Computed values

Ca2LaZn3 in Cmmm was studied in r²SCAN, where its Drude plasma energy ħΩ_p equals 3.28 eV, its root-mean-square Fermi velocity equals 3.86 ×10⁵ m/s, its resistivity–mean free path product (ρλ) equals 19.3 ×10⁻¹⁶ Ω m², its smallest intraband plasma frequency equals 2.93 eV, its maximum Drude plasma frequency equals 3.45 eV and its ρλ along the most favorable axis equals 17.5 ×10⁻¹⁶ Ω m².
La2 Pd3 Sb4 Ti1 in P-4m2, tetragonal was studied in r²SCAN, where its La 5d orbital occupancy per atom equals 2.1, its La 5d-band center vs. EF (occupied states) equals -2.59 eV, its La 4f orbital occupancy per atom equals 0.2, its La 4f-band center vs. EF (occupied states) equals -1.78 eV, its Ti 3d orbital occupancy per atom equals 2.9 and its Ti 3d-band center vs. EF (occupied states) equals -1.51 eV.
Co3Fe(PO4)4 in Pm was studied in r2SCAN+U, where its average volume per atom equals 11.2 Å³/atom.
Y6WTe2 in P-62m was studied in r2SCAN+rVV10, where its reflectivity at 450 nm equals 41 %, its reflectivity at 550 nm equals 53 %, its reflectivity at 633 nm equals 58 % and its reflectivity at 650 nm equals 59 %.
Li7 Np1 O6 in R3, rhombohedral was studied in r2SCAN+U, where its abs(m_spin) on Np (SOC) equals 1.74 μB and its net spin magnetisation including spin-orbit coupling equals 1.92 μB per formula unit.
Within r²SCAN, Ba3Pd4Sn4 in Immm is found to have an E_form of -0.70 eV atom⁻¹.
Within r²SCAN, Al1 H6 Li1 Mg1 in P42nm, tetragonal is found to have a principal component of the electric field gradient at the lithium site of -0.02 ×10²¹ V/m², a ηQ(Li) of 0.27, an unsigned quadrupole coupling constant (QCC) of Li of 0.019 MHz, a Li NQR frequency ν_NQR (highest line) of 0.010 MHz, a principal component of the electric field gradient at the magnesium site of -0.58 ×10²¹ V/m² and a ηQ(Mg) of 0.67.
Within r2SCAN+rVV10, C4H11NO2 in P21/c is found to have a principal component of the electric field gradient at the nitrogen site of -7.71 ×10²¹ V/m², a ηQ(N) of 0.30, an unsigned quadrupole coupling constant (QCC) of N of 3.81 MHz and a N NQR frequency ν_NQR (highest line) of 3.14 MHz.
Within r²SCAN, Ir2 Mo1 in Pnma, orthorhombic is found to have an ε1 at 633 nm of 12 and an imaginary permittivity ε″ at 633 nm of 42.
C11H7ClN4O in P-1, triclinic was studied in r2SCAN+rVV10, where its Pugh's ratio B/G equals 2.90, its longitudinal elastic wave velocity (vl) equals 3.63 km/s, its transverse acoustic velocity equals 1.77 km/s, its average elastic wave velocity vm equals 1.98 km/s, its Debye characteristic temperature equals 270 K and its minimum lattice thermal conductivity equals 0.83 W m⁻¹ K⁻¹.
Within r²SCAN, Al3 Rh2 V1 in P4/mmm, tetragonal is found to have a minimum Rh–Al interatomic distance of 2.57 Å and a minimum V–Al interatomic distance of 2.68 Å.
Nb2FeSi3 in P63/mmc was studied in r²SCAN, where its principal component of the electric field gradient at the niobium site equals -3.94 ×10²¹ V/m², its ηQ(Nb) equals 0.00, its unsigned quadrupole coupling constant (QCC) of Nb equals 30.5 MHz, its Nb NQR frequency ν_NQR (highest line) equals 5.08 MHz, its principal component of the electric field gradient at the iron site equals -4.20 ×10²¹ V/m² and its ηQ(Fe) equals 0.00.